Within DFT (r2SCAN), LaY2AlN in P4/mmm is found to have a bulk modulus of 84 GPa. Within evGW@r²SCAN, CsRb<sub>2</sub>LaI<sub>6</sub> in R3, rhombohedral is found to have a computed smallest direct gap of 6.766 eV. Within HISS, ordered ZrTiSi<sub>0.5</sub>Ge<sub>0.5</sub> in Imma, orthorhombic is found to have a computed band gap of 0.0 eV. Within hybrid DFT (HSE06), Zr<sub>4</sub>B<sub>2</sub>SbS in P-6m2, hexagonal is found to have a volume of 18 Å³ per atom. Within PET-OMat-S (machine-learned potential), TiZn<sub>2</sub>Si in P4/mmm, tetragonal is found to have a formation energy of -0.3 eV per atom. Within hybrid DFT (HSE06), Zn<sub>3</sub>SSe<sub>2</sub> in Cc, monoclinic is found to have a computed band gap of 2.7 eV. AlSbO<sub>4</sub> in P2<sub>1</sub>/c, monoclinic was studied in DFT (r2SCAN), where its lowest optical phonon at the zone centre (negative if imaginary) equals 154.4 cm⁻¹, its mean electronic relative permittivity equals 3.666 and its long-wavelength refractive index (mean over directions) equals 1.915. Within GFN1-xTB (tight binding), Rh in R-3m, rhombohedral is found to have an energy relative to the fcc structure of 32.34 meV/atom.